GGA-PBEsol predicts that VFe in R-3m has a resistivity times mean free path, ρλ (mean over directions) of 5.285 10⁻¹⁶ Ω m², a resistivity times mean free path, ρλ (in the basal plane) of 5.297 10⁻¹⁶ Ω m² and a resistivity times mean free path, ρλ (along c) of 5.260 10⁻¹⁶ Ω m². GGA-PBE predicts that Co3AlFe2 in P-3m1 has a resistivity times mean free path, ρλ (mean over directions) of 13.15 10⁻¹⁶ Ω m², a resistivity times mean free path, ρλ (in the basal plane) of 12.09 10⁻¹⁶ Ω m², a resistivity times mean free path, ρλ (along c) of 15.99 10⁻¹⁶ Ω m² and an energy of mixing from CoAl and CoFe in the Pm-3m structure of -13.22 meV/atom.